Computed values

BaTaO₃ in Pm3̄m, No. 221 by DFT (PBE) → N(E) within ~0.2 eV of EF 0.245 states/eV per atom, Voigt–Reuss–Hill shear modulus 93.35 GPa, Hill-averaged Young's modulus 238.7 GPa, c11 346.6 GPa, c12 96.42 GPa, c44 76.63 GPa
Mn2PtNi in Pmmm, +0.5% biaxial strain in the (001) plane by r2SCAN meta-GGA (remark: doubtful) → N(E) within ~0.2 eV of EF 1.289 states/eV per atom, mean Fermi velocity ⟨vF⟩ 2.189 10⁵ m/s
HfTiSiGe in Pm, No. 6, -2% biaxial strain in the (001) plane by r2SCAN meta-GGA → N(E) within ~0.2 eV of EF 0.337 states/eV per atom, strain-induced change in total energy 10.94 meV atom⁻¹, average in-plane normal stress (+ tensile, − compressive) -5.385 GPa
LiMgH₂ in P4/mmm, No. 123, on the lattice of LiZnH2 by LAK → N(E) within ~0.2 eV of EF 0.189 states/eV per atom, mean Fermi velocity ⟨vF⟩ 6.818 10⁵ m/s
LaRhGe₃ in I4mm, No. 107, +3% biaxial strain in the (110) plane, other dimensions held by DFT (PBEsol) → N(E) within ~0.2 eV of EF 0.324 states/eV per atom, strain-induced change in total energy 24.71 meV atom⁻¹, average in-plane normal stress (+ tensile, − compressive) 6.420 GPa
GaB₂N₂Sb in P3m1, No. 156 by DFT (PBEsol) → N(E) within ~0.2 eV of EF 0.162 states/eV per atom
PtPd in P4/mmm, No. 123, on the lattice of PtAu by r2SCAN meta-GGA → N(E) within ~0.2 eV of EF 2.075 states/eV per atom
Ni5Ga3 in Cmmm, +1% uniaxial strain along [001] by DFT (PBEsol) → N(E) within ~0.2 eV of EF 0.485 states/eV per atom, strain-induced change in total energy 0.562 meV atom⁻¹, uniaxial stress σ (positive in tension) 1.560 GPa
MoRu in P4/mmm, No. 123, on the lattice of NbRu by DFT-LDA → N(E) within ~0.2 eV of EF 1.554 states/eV per atom, mean Fermi velocity ⟨vF⟩ 4.058 10⁵ m/s
Fe₂Au₃Ni₃ in Pmmm, No. 47 by DFT (PBE) → N(E) within ~0.2 eV of EF 1.188 states/eV per atom, spin polarisation near the Fermi level -73.48 %, largest on-site spin moment 2.903 μ_B
AgAl in P6̄m2, No. 187, +0.8% biaxial strain in the (0001) plane by DFT (PBEsol) → N(E) within ~0.2 eV of EF 0.247 states/eV per atom, mean Fermi velocity ⟨vF⟩ 9.624 10⁵ m/s, strain-induced change in total energy 1.230 meV atom⁻¹, average in-plane normal stress (+ tensile, − compressive) 1.522 GPa
Mn₂Co in Fmmm, No. 69 by optB86b-vdW → N(E) within ~0.2 eV of EF 1.946 states/eV per atom, mean Fermi velocity ⟨vF⟩ 2.090 10⁵ m/s, spin polarisation near the Fermi level 11.33 %, largest on-site spin moment 1.497 μ_B
NiAg in P63/mmc by LAK (remark: doubtful) → N(E) within ~0.2 eV of EF 0.803 states/eV per atom, spin polarisation near the Fermi level -67.17 %
Pd3Ag3Sn2 in Pmm2 by DFT-LDA → N(E) within ~0.2 eV of EF 0.413 states/eV per atom
Ag₂Cu₂PF in P4mm, No. 99, at 10 GPa by DFT-LDA → N(E) within ~0.2 eV of EF 0.238 states/eV per atom
CuInO2 in P4/mmm, at 12 GPa by revTPSS → N(E) within ~0.2 eV of EF 0.260 states/eV per atom, mean Fermi velocity ⟨vF⟩ 6.243 10⁵ m/s
Pb₂ZrNbO₆ in P4mm, No. 99 by rVV10 → N(E) within ~0.2 eV of EF 0.489 states/eV per atom
CoFePBr, sheet by DFT (PBEsol) → N(E) within ~0.2 eV of EF 0.640 states/eV per atom
CSi₃ in P4̄m2, No. 115 by GFN1-xTB (tight binding) → N(E) within ~0.2 eV of EF 0.102 states/eV per atom
HfRuTiN₃ in P3m1, No. 156 by DFT-LDA → N(E) within ~0.2 eV of EF 0.438 states/eV per atom
IrNi2Si6 in Immm by DFT (PBE) → N(E) within ~0.2 eV of EF 0.168 states/eV per atom
hafnium monocarbide in P6₃/mmc, No. 194 by rSCAN → N(E) within ~0.2 eV of EF 0.075 states/eV per atom
ordered W₀.₅Mo₀.₅ in Cmmm, No. 65, -3% biaxial strain in the (001) plane by DFT (PBE) → N(E) within ~0.2 eV of EF 0.545 states/eV per atom, mean Fermi velocity ⟨vF⟩ 7.820 10⁵ m/s, strain-induced change in total energy 47.91 meV atom⁻¹, average in-plane normal stress (+ tensile, − compressive) -17.34 GPa
InGaNAs in R3m, No. 160, -1% biaxial strain in the (11-20) plane by DFT-LDA → N(E) within ~0.2 eV of EF 0.288 states/eV per atom, strain-induced change in total energy 1.906 meV atom⁻¹, average in-plane normal stress (+ tensile, − compressive) -1.561 GPa